## BeAl₂SiO₆ [Pnma, no. 62], Hᵢ defect
r2SCAN results
binding energy of a single interstitial H atom: -3.92 eV
volume change on inserting one H atom: 3.0 Å3
change in total magnetization of the cell upon insertion of one H atom: 1 Bohr magnetons

## Y₇NiPd₂ [Cmc2₁, no. 36], Hᵢ defect
r2SCAN results
binding energy of a single interstitial H atom: 1.01 eV
volume change on inserting one H atom: 1.7 Å3
change in total magnetization of the cell upon insertion of one H atom: -1.06 Bohr magnetons